With r2SCAN+rVV10 on rescaled PBEsol geometries, we obtain for atomic H_ads on the (111) face of Al (aluminum) in Fm-3m (step-bound H* with 1 Al of the edge row in its first shell, 1 H* per 8.5 Å of close-packed B step (triangular microfacet), unreconstructed vicinal (332), 13.1 Å terraces) (remark: not checked against measurements) an energy relative to the most stable terrace site of -0.23 eV.
With PBE0-D3(BJ)//ωB97X-D3(BJ), we obtain for the gas-phase dissociative ionization e⁻ + Co(CO)2(NO)(NCMe) → Co(CO)2(NCMe)⁺ (rearranged) + NO + 2 e⁻ (NCMe: acetonitrile) (remark: not checked against measurements) a thermochemical threshold Eth(0 K) of 7.60 eV.
With HSE06, we obtain for Si_In defect near the interface between amorphous HfO2 and the amorphous In3GaZn2O8 beneath it (d = 0.4 Å from interface 2 into a-In3GaZn2O8, local coordination 6 × O) (remark: one site in one model) a spin-only total magnetic moment of the supercell, charge state +1 of 0.00 Bohr magnetons, a nearest-neighbour distance of the Si atom (Si–O), q = +1 of 1.648 Å and a q_IAO(Si), charge state +1 of 1.66 e.
Calculations on a N_O-Ga_Hf pair in HfZrO4 (HZO) in Pc (polar orthorhombic phase, Hf and Zr in alternate (001) planes, charge +1, spin 1/2, on the O site with 2 Hf and 1 Zr at a mean 2.11 Å, about C1 symmetry, nucleus: O with 2 Zr at 1.97 to 2.04 Å, 2.79 Å from the atom with the most spin) with DD-PBE0 on HSE06 geometries yield a ¹⁷O A_iso of -5.45 MHz, a ¹⁷O dipolar hyperfine coupling T (A∥ = a_iso + 2T) of -3.24 MHz, a quadrupolar coupling constant χ of oxygen-17 of -1.07 MHz and a Voronoi spin population of the atom of 0.018 electrons.
With B3LYP-D4/C-PCM, we obtain for the second transition state in the aqueous cleavage of the Si-H bond of SiF3-H by water (helped by H3PO4) (3 further explicit waters, etchant at 1 mol/L, associative path; at this point: Si-H breaks and H transfer) a Si-H bond distance (bond to the leaving group) of 1.697 Å and an imaginary-mode frequency νi (magnitude) of 656 cm-1.
With r2SCAN, we obtain for a Cl_C center in diamond (carbon) (N↑ − N↓ equivalent to 2 μB at q = +1 and 3 μB at q = 0) (remark: the spin is unsure) a total mass-weighted distortion ΔQ (+1/0) of 1.30 amu^½ Å and a largest single-atom relaxation between charge states +1 and 0 of 0.14 Å.
With RPBE on rescaled r2SCAN geometries, we obtain for cleavage along a (100) plane doped with F at N sites in TiN (titanium nitride) in Fm-3m (F coverage 2.79 nm⁻², i.e. 1 per 4 surface primitive cells, neutral supercell, 2.12 Å interplanar spacing at the cut, both fracture faces terminated by Ti and N) (remark: not checked against measurements) a segregation energy per F atom from the bulk to the relaxed fracture surface (negative for an embrittler) of -0.93 eV, a relative change in relaxed cleavage energy compared with the pristine crystal of -19.9 % and an ideal work of separation to form two relaxed surfaces of 1.637 J/m^2.
Calculations on V_O with added H near the a-SiO2/a-InGaZnO4 interface (in the amorphous InGaZnO4, 3.1 Å away from interface 2) with r2SCAN (remark: one site in one model; shallow levels aren't counted; the passivant doesn't stay bonded at the defect; its depth differs with its charge) yield an equilibrium trap charge state with EF at Ev of a-InGaZnO4 of 3 e and a thermodynamically stable charge state for EF at the a-InGaZnO4 CBM of 1 e.
With LAK on r2SCAN geometries, we obtain for an O atom (bonded to 1 Ga and 2 Zn; 3.43 Å from the defect) at interstitial H (charge +1; as a hydroxyl; nearest metals Zn at 2.3 Å, Ga at 2.6 Å, Ga at 2.6 Å, Zn at 2.6 Å and Zn at 2.7 Å) in amorphous gallium zinc oxide with an atomic Ga:Zn ratio of 1:1 (remark: such values missed their lab check; a learned potential made the glass) a ¹⁷O QCC (C_Q) of 5.37 MHz.
With HSE06, we obtain for a Ta_Mg center in MgZnSe2 in P-4m2 (ordered alloy) an E_ZPL (electron capture, initial charge +2) of 1.67 eV, a Franck–Condon shift for electron capture at charge +2 of 0.33 eV, an average phonon energy for electron capture in charge state +2 of 27 meV, a Huang–Rhys factor (lower bound) for electron capture in the +2 charge state of 12.1, a classical electron capture barrier ΔEb (initial charge +2) of 1.38 eV and an Eem (radiative e⁻ capture, initial charge +2) of 1.34 eV.
Calculations on an Al_Zn-Ag_Zn pair in sphalerite (zinc sulfide) (charge 0, atom: Ag with 4 S at 2.48 to 2.51 Å, part of the defect) with PBEsol ΔSCF on r2SCAN geometries (remark: such values missed their lab check, which had only other elements) yield an Ag 3d core-level binding energy shift relative to substitutional Ag on the Zn site in charge state -1 of 0.45 eV.
With RPBE, we obtain for P on Ge's site next to S on Ge's site in diamond-cubic Ge in Fd-3m (at the measured lattice, charge +1, C3v symmetry) a ⟨d(P–Ge)⟩ (defect P, 3 neighbors, 64-site cell, 1 k-point) of 2.347 Å and a ⟨d(S–Ge)⟩ (defect S, 3 neighbors, 64-site cell, 1 k-point) of 2.388 Å.
With r2SCAN+rVV10, we obtain for a Fe atom (in C8H17FeN2; bonded to 2 N, and to 2 O of the surface) of the adsorbed product of the step O-H* + Fe(iPr-amd)2 → O-Fe(iPr-amd)* + HiPr-amd (iPr-amd = N,N'-diisopropylacetamidinato) on (101)-oriented α-cristobalite SiO2 with a single-silanol surface concentration of 4.9 × 10¹⁴ cm⁻² (coverage = 0.61/nm2) (remark: the product may have lower forms) a length of the shortest iron–nitrogen bond of 2.01 Å, a length of the longest iron–nitrogen bond of 2.13 Å, a shortest Fe(adsorbate)–O(surface) bond length of 1.85 Å, a Fe-O bond length to surface (max) of 2.26 Å and a perpendicular height above the outermost heavy atom of the adsorbate-free substrate of 0.8 Å.
With HSE06, we obtain for a Ge_Al-Ca_Al pair in sapphire (alumina) (charge -1, spin 1/2, about C3 symmetry, nucleus: Ca with 6 O at 2.07 to 2.29 Å, part of the defect, 2.88 Å from the atom with the most spin) (remark: this charge is never the stable one; the isotropic part lacks core polarization) an isotropic hyperfine coupling constant a_iso of ⁴³Ca of 0.70 MHz and an anisotropic ⁴³Ca hyperfine constant b (A∥ = a + 2b) of -0.11 MHz.
Calculations on In:CdSe in the wurtzite (P6₃mc) phase at [In] = 1.1×10²¹ cm⁻³ (6.25% of the Cd sites) (neutral dopant repeated periodically, cell clamped at the dopant-free r2SCAN+rVV10 lattice, SO coupling ignored) with TASK on r2SCAN geometries (remark: the same calculation in HSE06 missed its lab check) yield a calculated doping-induced band gap change between the host-like band edges of -0.277 eV.
Calculations on one N atom on free-standing monolayer 1H-MoS2 with O in place of one S of the upper face (where it lands from above) with HSE06-D3(BJ) on r2SCAN+rVV10 geometries yield a total magnetic moment of 1 Bohr magnetons and a calculated gap between the highest occupied and lowest unoccupied states at Γ for a sheet supercell of 81 atoms of 1.48 eV.
With RPBE at r2SCAN's lattice, we obtain for an O_i-Si_Hf pair in ferroelectric orthorhombic hafnium oxide (charge 0, C1 symmetry, local vibrational mode: the only one, mainly a stretch of O-O) (remark: its lab check passed, but had no case like this; the structure may be metastable in r2SCAN) a harm. freq. of 984 cm-1.
With optB88-vdW//rev-vdW-DF2, we obtain for HCOOH* → CHOH* + O* on Mo(110) precovered with 2.7 CH2CHCH2/nm² (slab area 1.12 × 10⁻¹⁴ cm² per cell) (remark: the same calculation in rev-vdW-DF2 missed its lab check on clean surfaces' barriers) an ETS − EIS, with the adsorbed reactant as initial state of 0.42 eV and a TS energy shift, covered minus clean surface, gas-referenced of 0.19 eV.
With DD-RSH-CAM, we obtain for a F_Se center in orthorhombic antimony selenide (4c Wyckoff site, 3 Sb neighbors, mean distance 2.87 Å) a shortest F–Sb separation, defect charge +1 of 1.95 Å, a magnitude of the F displacement from its lattice site for defect charge +1 of 0.74 Å, a shortest F–Sb separation, defect charge -1 of 1.97 Å and a magnitude of the F displacement from its lattice site for defect charge -1 of 1.16 Å.
Calculations on the ligand redistribution BBr3(g) + TiCl4(g) → BBr2Cl(g) + TiBrCl3(g) with ωB97X-D3(BJ) yield a singlet TS entropy with respect to the isolated reactants (step 1 of 2, 298 K, 1 bar) of -160.3 J/(mol K) and a ΔZPVE (TS minus isolated reactants, singlet PES, step 1 of 2) of 0.4 kJ/mol.
With transition-state theory with Eckart tunneling on CCSD(T)//ωB97X-D3(BJ), we obtain for the ligand redistribution ZrHCl3(g) + SiH4(g) → ZrH2Cl2(g) + SiH3Cl(g) (remark: not checked against measurements; its basis overbinds saddles with such heavy atoms, so the barrier is probably too low) a log10 of the high-pressure-limit rate constant (cm³ molecule⁻¹ s⁻¹) at 100 °C of -28.1, a log10 of the high-pressure-limit rate constant (cm³ molecule⁻¹ s⁻¹) at 200 °C of -25.0, a log10 of the high-pressure-limit rate constant (cm³ molecule⁻¹ s⁻¹) at 300 °C of -23.0 and a log10 of the high-pressure-limit rate constant (cm³ molecule⁻¹ s⁻¹) at 400 °C of -21.5.
Calculations on a 5-atom Co cluster on bare CoSi2(111), ending in a Si-Co-Si trilayer (minimum-energy configuration found, non-reacted with the surface) with RPBE (remark: the same calculation in r2SCAN+rVV10 missed its lab check; the flat form isn't level) yield a binding energy per atom relative to isolated adatoms (positive = bound) of -0.64 eV, a single-atom removal energy, referenced to an isolated adatom on the surface of -1.82 eV, a per-atom energy with the bulk metal as zero of 0.12 eV, a binding energy per atom relative to free atoms (positive = bound) of 4.23 eV and a splitting energy into 3-atom + 2-atom adsorbed clusters of -0.23 eV.
With ωB97M-V//r2SCAN+rVV10, we obtain for the reaction SnBr3* + F* + HBr(g) → SnBr4* + HF(g) at a top Sn atom (originally bonded to 6 F) on SnF4 (001) (periodic surface cell, 1.65 nm² in area) (remark: not checked against measurements; a state may be metastable) a reaction energy of the ligand uptake step of 0.00 eV.
Calculations on the TiN/o-Hf0.5Zr0.5O2/TiN stack in short circuit ((001)-oriented Pca2_1 film, Ti-terminated (111) electrodes) (8 cation planes thick, ordered alloy, rock-salt TiN strained to fit the film, abrupt single-domain model, polarization counted from cubic fluorite, with La in place of all the outermost cations and 1/2 O removed for each outermost cation at its top interface, polarized toward the top interface) with LDA on r2SCAN+rVV10 geometries (remark: not checked against measurements; sensitive to spin) yield a through-thickness electric field in the film (positive along P, negative against it) of 0.5 MV/cm.
Calculations on In-Ga-Zn oxide (amorphous, 10:1:1 metal atomic ratio) (no defects) with HSE06 on r2SCAN geometries (remark: such values missed their lab check; a learned potential made the glass) yield a highest average absolute ⁶⁷Zn quadrupole coupling constant C_Q of 7 quenched models of 27.8 MHz, a 1σ quench-to-quench scatter of the mean absolute C_Q of ⁶⁷Zn (7 quenched samples) of 4.1 MHz, a mean size of the quadrupole coupling C_Q of ⁷¹Ga, mean over 7 quenched samples of 15.2 MHz, a gallium-71 mean absolute C_Q (min of 7 quenched samples) of 12.3 MHz, a gallium-71 mean absolute C_Q (max of 7 quenched samples) of 17.7 MHz and a 1σ scatter of the mean quadrupole coupling constant magnitude C_Q of ⁷¹Ga over 7 quenched samples of 2.1 MHz.
With r2SCAN, we obtain for Si on C's site at the C core of the basal 90° Shockley partial in SiC in P63mc (4H polytype, Burgers vector 1/3⟨1-100⟩, line along ⟨11-20⟩, glide plane (0001), core structure: glide set, with the double-period reconstruction, one defect per 12.3 Å of line) (remark: not checked against measurements) a (+1/0) transition level above the bulk valence band maximum for the defect at the dislocation core of 0.52 eV and a +1/0 charge-state transition energy in the bulk crystal, away from the dislocation, referenced to the bulk valence band edge of 0.07 eV.
With HSE06 on r2SCAN geometries, we obtain for an O atom (bonded to 2 In and 2 Zn; 2.65 Å from the defect) at interstitial H (charge -1; as H on metal; nearest metals In at 2.0 Å, In at 2.0 Å, Zn at 2.6 Å, Zn at 3.0 Å and Ga at 3.2 Å) in amorphous In-Ga-Zn oxide (In:Ga:Zn = 5:1:3) (remark: such values missed their lab check; a learned potential made the glass; usually not the lowest form at this charge) a ¹⁷O QCC (C_Q) of -0.85 MHz.
With r2SCAN ΔSCF on r2SCAN+rVV10 geometries, we obtain for an O atom (bonded to H and C; donating an H bond to O) of intact adsorbed hexafluoroacetylacetone (enol) on clean Pt(111) (coverage = 0.94/nm2) (remark: its lab check passed, but had no case like this) an O 1s core-level binding energy relative to EF (calibrated against one experimental peak) of 532.00 eV.
Calculations on SiF3I* → SiF3* + I* on Si-terminated HfSi(210) (b < c < a) with optB88-vdW//rev-vdW-DF2 (remark: not checked against measurements) yield a reaction energy for separately adsorbed reactants and products of -1.49 eV.
With ωB97X-D3(BJ), we obtain for gaseous Cr(CO)5(OH2)⁺ (doublet, cation of: aquapentacarbonylchromium) a minimum Cr–C distance between central atom and ligand of 1.978 Å, a largest Cr–C separation between centre and ligand of 1.991 Å, a central atom–ligand distance d(Cr–O) of 2.115 Å, a smallest C–Cr–C valence angle of 86 deg, a largest angle subtended at Cr by two C atoms of 180 deg and a smallest C–Cr–O bond angle of 90 deg.
With HISS, we obtain for a Si dangling bond (backed by two O and one Si) with added NH2 near the interface of SiO2 on Si0.75Ge0.25(110) strained to Si (1.4 Å into the amorphous SiO2 from interface 1) (remark: one site in one model; the site was built around H, so may be tight; a lower structure may be missing; not checked against measurements) a binding energy of NH2 at the defect relative to a free NH2 radical (positive if bound), same charge 0 before and after of 4.46 eV, a binding energy relative to the gas-phase NH2 radical (positive when bound), Fermi energy at the VBM of Si0.75Ge0.25 of 3.98 eV, a NH2 binding energy vs. the free radical, positive when bound, EF at Si0.75Ge0.25 mid-gap of 4.46 eV and an Eb(NH2) relative to the isolated NH2 radical, Eb > 0 if bound, EF = EC of Si0.75Ge0.25 of 4.46 eV.
Calculations on an N atom (bonded to 3 Si at 1.73 to 1.75 Å; 4.4 Å from the defect's centre; 1.0 Å into the 4H-SiC from the interface) at interstitial H (charge -1; 2.4 Å into the amorphous SiO2 from the interface) in a stack of nitrided SiO2 on 4H-SiC(11-20) with PBEsol ΔSCF on HSE06 geometries (remark: atoms' shifts narrowly missed their lab check; one small model of the interface) yield a ΔBE (N 1s, same atom, with defect minus without) of -0.46 eV, an initial-state contribution to the N 1s core-level shift relative to the same atom without the defect of -0.51 eV and a final-state (screening) contribution to the N 1s binding energy shift relative to the same atom in the defect-free structure of 0.05 eV.